Computed values

Calculations on an O vacancy with added NH near the interface of SiO2 on Si0.75Ge0.25(001) strained to Si (0.3 Å from interface 1 on the Si0.75Ge0.25 side) with HISS (remark: one site in one model; shallow levels aren't counted) yield an equilibrium defect charge state across the full band gap of Si0.75Ge0.25 of 0.00 e.